In5AlN3P3 (P3m1) (+5.4% shear strain between [0001] and [1-100]) was studied in DFT (r2SCAN), where its DOS near E_F (about ±0.4 eV) equals 0.053 states/eV per atom, its elastic strain energy equals 5.717 meV atom⁻¹ and its tangential stress equals 1.738 GPa.

Within DFT (r2SCAN), Zr₂CO (P4mm, No. 99) is found to have a DOS near E_F (about ±0.4 eV) of 0.303 states/eV per atom.

Cd5Sn3Se8 (R-3m) was studied in hybrid DFT (HSE06), where its DOS near E_F (about ±0.4 eV) equals 0.120 states/eV per atom.

MgMoSe4 (C2/c) was studied in rVV10, where its DOS near E_F (about ±0.4 eV) equals 0.410 states/eV per atom and its highest Γ-point phonon frequency of the simulation cell equals 309.0 cm⁻¹.

Within DFT (LDA), Cs₂RuBrCl₅ (I4mm, No. 107) is found to have a DOS near E_F (about ±0.4 eV) of 0.493 states/eV per atom, an electron spin polarization in an energy window around E_F of -80.20 % and a maximum local spin moment of 1.399 Bohr magnetons.

Within AM05, SrZn₂AlSi (C2, No. 5) is found to have a DOS near E_F (about ±0.4 eV) of 0.237 states/eV per atom.

Within vdW-DF-C09, PdCd (Pmma, No. 51) (remark: doubtful) is found to have a DOS near E_F (about ±0.4 eV) of 0.333 states/eV per atom.

Within MS2, Co₂ZnGe (Cmmm, No. 65) is found to have a DOS near E_F (about ±0.4 eV) of 0.599 states/eV per atom.

YCu (Pm-3m) was studied in DFT (LDA), where its DOS near E_F (about ±0.4 eV) equals 0.705 states/eV per atom.

ordered ScAgAl₀.₅Ga₀.₅ (Amm2, No. 38) was studied in optPBE-vdW, where its DOS near E_F (about ±0.4 eV) equals 0.691 states/eV per atom.

Ti₃C₂Ge (P6₃/mmc, No. 194) (+1.6% biaxial strain in the (0001) plane, other dimensions held) was studied in r2SCAN+SOC, where its DOS near E_F (about ±0.4 eV) equals 0.323 states/eV per atom, its elastic strain energy equals 8.915 meV atom⁻¹ and its mean in-plane stress σ_∥ (positive = tensile) equals 7.068 GPa.

Hg₂Sn₂BiAs₃ (C2, No. 5) was studied in DFT (PBEsol), where its DOS near E_F (about ±0.4 eV) equals 0.134 states/eV per atom and its HgSnAs₂–HgSnBi₂ mixing energy (I-42d endmembers as reference) equals 13.54 meV atom⁻¹.

Within hybrid DFT (HSE06), ZrMo₂N₃ (P4/nmm, No. 129) is found to have a DOS near E_F (about ±0.4 eV) of 0.423 states/eV per atom.

Hf₂VS₂Se₃Te (Cm, No. 8) was studied in rVV10, where its DOS near E_F (about ±0.4 eV) equals 0.430 states/eV per atom, its electron spin polarization in an energy window around E_F equals 40.41 %, its maximum local spin moment equals 1.146 Bohr magnetons and its Hf₃S₂Se₃Te–V₃S₂Se₃Te mixing energy (Cm endmembers as reference) equals 37.76 meV atom⁻¹.

CeNiGe₃ (Fmm2, No. 42) was studied in DFT (r2SCAN), where its DOS near E_F (about ±0.4 eV) equals 0.764 states/eV per atom, its electron spin polarization in an energy window around E_F equals 66.28 % and its maximum local spin moment equals 0.951 Bohr magnetons.

Within DFT (PBEsol), TaNb5AsBi5 (Imm2) is found to have a DOS near E_F (about ±0.4 eV) of 0.410 states/eV per atom.

Within r2SCAN+SOC, ordered YHf₀.₇₅Zr₀.₂₅Sb (C2/m, No. 12) is found to have a DOS near E_F (about ±0.4 eV) of 0.892 states/eV per atom.

Ti₂Cr₂CN (Imma, No. 74) was studied in DFT (PBEsol), where its DOS near E_F (about ±0.4 eV) equals 0.478 states/eV per atom, its Hill-averaged shear modulus G_H equals 166.4 GPa, its aggregate Young's modulus Y (VRH) equals 413.1 GPa, its highest Γ-point phonon frequency of the simulation cell equals 687.1 cm⁻¹, its TiCrN–TiCrC mixing energy (P4/nmm endmembers as reference) equals -8.313 meV atom⁻¹ and its polycrystalline Poisson's ratio ν (Hill average) equals 0.241.

Cu₂SiO₄ (I-42d, No. 122) was studied in DFT (PBEsol), where its DOS near E_F (about ±0.4 eV) equals 0.811 states/eV per atom, its electron spin polarization in an energy window around E_F equals -27.70 % and its maximum local spin moment equals 0.402 Bohr magnetons.

Within DFT (r2SCAN), NbPt₂ (Immm, No. 71) is found to have a DOS near E_F (about ±0.4 eV) of 0.543 states/eV per atom.

ScNbSn (P4/nmm) was studied in DFT (PBEsol), where its DOS near E_F (about ±0.4 eV) equals 0.805 states/eV per atom and its highest Γ-point phonon frequency of the simulation cell equals 235.4 cm⁻¹.

MnCoNi₁₀ (C2/m, No. 12) was studied in DFT (LDA), where its DOS near E_F (about ±0.4 eV) equals 1.365 states/eV per atom, its electron spin polarization in an energy window around E_F equals -42.75 % and its maximum local spin moment equals 3.070 Bohr magnetons.

Pt2SSe3 (P-3m1) was studied in rVV10, where its DOS near E_F (about ±0.4 eV) equals 0.255 states/eV per atom.

Within DFT (r2SCAN), Zr₂VMo (R-3m, No. 166) is found to have a DOS near E_F (about ±0.4 eV) of 1.166 states/eV per atom, a Hill-averaged shear modulus G_H of 39.14 GPa, an aggregate Young's modulus Y (VRH) of 106.8 GPa, a second-order elastic constant C11 of 187.8 GPa, a second-order elastic constant C12 of 106.8 GPa and a second-order elastic constant C13 of 104.7 GPa.